First-principles data

Q: What does PBEsol give for Ta_Sc (8-fold site) in Ir5Sc4Y [P4/mmm] (1-in-16 replacement)?
A: The substitution energy E_sub is 1.05 eV.

Q: What does PBEsol give for Zn_Ge in ZrNi2Ge2 [I4/mmm] (1-in-10 replacement)?
A: The substitution energy E_sub is 1.04 eV.